DFT results

We ran HSE06-D3(BJ)//r2SCAN+rVV10 on the etch step ClF3(g) → ClF2 (on 1 As and 1 In) + F (on 1 In) (ClF3 breaking its Cl-F bond) on clean (110) facet of InAs (computational cell spanning 1.57 nm² in the surface plane) (remark: not checked against measurements) and found that its E(product) − E(separated reactants) is -3.59 eV.
We ran r2SCAN+rVV10//rev-vdW-DF2 on the reaction Al(C2H5)2(acac)* → Al(C2H5)(acac)* + C2H5* on Al/Cu-terminated θ-CuAl2(101) (acac: acetylacetonate) (remark: this method puts whole depositions too far uphill) and found that its Δ_rE for separately adsorbed species is -0.67 eV.
When decomposition of adsorbed Mo(CH2CHCH2)(CO)2 to adsorbed Mo(CH2CHCH2)(CO) and adsorbed CO on the Mo(111) surface is calculated with optB88-vdW//rev-vdW-DF2 (remark: this method puts whole depositions too far uphill), the Δ_rE for separately adsorbed species is 0.08 eV.
We ran RPBE//rev-vdW-DF2 on *CHNH2 → *CNH2 + *H on Mo5Si3(110) (Si-terminated) (remark: not checked against measurements) and found that its Δ_rE for separately adsorbed species is -0.50 eV.
When the reaction Cu(CH3C(O)CHC(CH2)O)(acac)* → Cu(acac)* + CH3C(O)CHC(CH2)O* on Al/Cu-terminated η2-CuAl(001) (axes b < c < a) (acac: acetylacetonate) is calculated with r2SCAN+rVV10//rev-vdW-DF2 (remark: this method puts whole depositions too far uphill), the Δ_rE for separately adsorbed species is -0.62 eV.
We ran optB88-vdW//rev-vdW-DF2 on CH3C* + O* -> CH2C* + OH* on Ir (100) (remark: not checked against measurements) and found that its Δ_rE for separately adsorbed species is 0.12 eV.
When dissociation of adsorbed Al(CH3O)(CH3)2 into adsorbed Al(CH3O)(CH3) and CH3 on the Al-terminated (110) surface of D0₂₃ ZrAl3 is calculated with rev-vdW-DF2 (remark: this method puts whole depositions too far uphill), the Δ_rE for separately adsorbed species is -0.10 eV.
We ran optB88-vdW//rev-vdW-DF2 on the reaction Ti(N(CH3)2)Cl* → TiCl* + N(CH3)2* on N/Ti-terminated TiN(100) (remark: this method puts whole depositions too far uphill) and found that its Δ_rE for separately adsorbed species is 1.70 eV.
We ran RPBE//rev-vdW-DF2 on the MeCpH → MeCp + H step on Rh(100), all species adsorbed (MeCpH: 1-methylcyclopentadiene) (remark: not checked against measurements) and found that its Δ_rE for separately adsorbed species is -0.65 eV.
We ran RPBE//rev-vdW-DF2 on the reaction Hf(NH3)F4* → Hf(NH3)F3* + F* on Hf/N-terminated HfN(100) (remark: this method puts whole depositions too far uphill) and found that its Δ_rE for separately adsorbed species is 0.47 eV.
When *CH2CH → *CH2C + *H on Ni2Al3(10-11) (Al-terminated) is calculated with r2SCAN+rVV10//rev-vdW-DF2 (remark: not checked against measurements), the Δ_rE for separately adsorbed species is -0.28 eV.
When the reaction TiCpCl3* → TiCl3* + (Cp)* on Si/Ti-terminated C54-TiSi2(131) (axes a < b < c) is calculated with optB88-vdW//rev-vdW-DF2 (remark: this method puts whole depositions too far uphill), the Δ_rE for separately adsorbed species is -1.57 eV.
When the reaction Sn-O + CH3OH → Sn-OCH3 + H-O of one molecule with one Sn-O bond in vitreous SnO2 (single site chosen for a low-energy product: bond length 2.09 Å, Sn under attack bound to 6 O, departing O bound to 3 Sn with angles of 106° and 124° to that bond) is calculated with r2SCAN+rVV10 (remark: this method missed its lab check on reaction energies; a learned potential made the glass; other bonds change too; the search is unsure in glasses with a metal), the energy change on reaction, starting from the free gas and the gas-free glass (negative when favoured) is 0.19 eV.
We ran rev-vdW-DF2 on NH3* dissociation to NH2* + H* on PF3/Ru(0001) with 2.9 PF3 species/nm² (1.02 nm² of surface per periodic cell) (remark: not checked against measurements) and found that its Δ_rE for separately adsorbed species is -0.04 eV.
We ran r2SCAN on r2SCAN+rVV10 geometries on the reaction Si-O + HF → Si-F + H-O of one molecule with one Si-O bond in vitreous La2Si2O7 (for cleavage of one typical Si–O bond of length 1.6 Å, Si center bound to 4 O, departing O bound to 1 Si and 2 La, angles at O of 124° and 134° to the bond) (remark: the same calculation in r2SCAN+rVV10 missed its lab check on reaction energies; a learned potential made the glass; other bonds change too; the search is unsure in glasses with a metal; the molecule splits at another bond first) and found that its energy change on reaction, starting from the free gas and the gas-free glass (negative when favoured) is -0.28 eV.
When the dissociation of adsorbed H2O into adsorbed OH and adsorbed H on the Si-terminated (011) surface of PtSi (b < a < c setting) precovered with 15.8 Si per nm² (1.58 nm² of surface per periodic cell) is calculated with rev-vdW-DF2 (remark: not checked against measurements; the surface itself rearranges; the layer rearranges into a lower form than its reference; an adsorbed state may be short-lived; the search may have missed a lower arrangement of the layer), the Δ_rE for separately adsorbed species is -1.66 eV.
We ran rev-vdW-DF2 on r2SCAN+rVV10 geometries on the reaction Ge-O + CH3OH → Ge-OCH3 + H-O of one molecule with one Ge-O bond in vitreous GeO2 (single site chosen for a low-energy product: bond length 1.77 Å, Ge under attack with 4 O neighbors, departing O with 2 Ge neighbors and a bond angle of 111°) (remark: the same calculation in r2SCAN+rVV10 missed its lab check on reaction energies; a learned potential made the glass; other bonds change too; the attacked bond doesn't fully break) and found that its energy change on reaction, starting from the free gas and the gas-free glass (negative when favoured) is -0.82 eV.
When the reaction Si-C + HBr → Si-Br + H-C of one molecule with one Si-C bond in amorphous Si40C44H60 (SiC:H, [H] = 42 at.%) (single typical site, bond length 1.88 Å, first shell of target Si: 4 C, of leaving C: 2 H and 2 Si, angles to the bond at C: 107°, 108°, 111°) is calculated with r2SCAN+rVV10 (remark: this method missed its lab check on reaction energies; the glass is a bond-switching model), the energy change on reaction, starting from the free gas and the gas-free glass (negative when favoured) is 1.39 eV.
When the reaction CH3* + H* → CH4(g) (recombinative desorption) at an atom of a step's edge and a top atom bonded to it (C-CH3 and Si-H) on otherwise H-covered 4H-SiC(0001) with bilayer steps (2.62 nm² cell) is calculated with r2SCAN+rVV10 (remark: not checked against measurements), the reaction energy including product desorption is 1.80 eV.
We ran RPBE//rev-vdW-DF2 on dmap* + HCOOH* → Hdmap* + HCOO* on Cu(111) (Hdmap: 1-dimethylamino-2-propanol, dmap: 1-dimethylamino-2-propoxide) (remark: not checked against measurements) and found that its Δ_rE for separately adsorbed species is -0.28 eV.
We ran HSE06-D3(BJ)//r2SCAN+rVV10 on the etch step (*Sb)2(*SbH)GaCl → the surface without it + GaCl(g) (GaCl leaving; once the site has reacted with 1 HCl) on clean GaSb(110) slab (simulation cell with a 1.58 nm² cross-section parallel to the surface) (remark: not checked against measurements) and found that its net reaction energy after product desorption is 2.38 eV and its desorption energy of the volatile product is 1.18 eV.
We ran rev-vdW-DF2//r2SCAN+rVV10 on the reaction SiMe3(NMe2) → SiMe3* + NMe2* (dissociative adsorption) on bare Ni(111) (0.83 nm² cell) (remark: not checked against measurements; other bonds change too) and found that its energy of the product relative to the separated reactants is -0.90 eV.
When the reaction Si-O + NH3 → Si-NH2 + H-O of one molecule with one Si-O bond in vitreous HfSiO4 (attack at the Si of one SiO4 unit, 1.62 Å bond taken as typical, leaving O shared by 2 Si with a bridging angle of 138°) is calculated with rev-vdW-DF2 on r2SCAN+rVV10 geometries (remark: the same calculation in r2SCAN+rVV10 missed its lab check on reaction energies; a learned potential made the glass; other bonds change too; the search is unsure in glasses with a metal), the energy change on reaction, starting from the free gas and the gas-free glass (negative when favoured) is 0.69 eV.
When the reaction PH2* + H* → PH* + H2(g) (elimination from an adsorbed fragment; the group's H leaves with the other site's H) at the two atoms of one dimer (Ge-PH2 and Ge-H) on H-terminated Ge(001)-(2×1) except at the reaction site (cell cross-section 2.56 nm² parallel to the surface) is calculated with rev-vdW-DF2//r2SCAN+rVV10 (remark: not checked against measurements; the path's product lies well above the lowest), the reaction energy including product desorption is 1.88 eV, the pre-desorption reaction energy (to adsorbed products) is 1.82 eV and the desorption energy of the gas-phase product is 0.05 eV.